DFT results

HSE06 gives an N atom (bonded to 1 N at 1.45 Å and 2 Si at 1.69 to 1.73 Å; 2.6 Å from the defect's centre; 5.2 Å into the amorphous Si3N4 from the interface) at interstitial O (charge 0; 2.9 Å into the amorphous Si3N4 from the interface) in a stack of SiO2 over Si3N4 (remark: one small model of the interface; atoms move off their sites) an IAO partial charge on N in the ground state of -0.79 e.